First-principles data

Within r2SCAN meta-GGA, Mn2Fe3Ge (space group I41/amd) is found to have a formation energy of 0.00 eV per atom. Within r2SCAN+rVV10, Ca2BiF (space group P21/c) is found to have a formation energy of -2.27 eV per atom.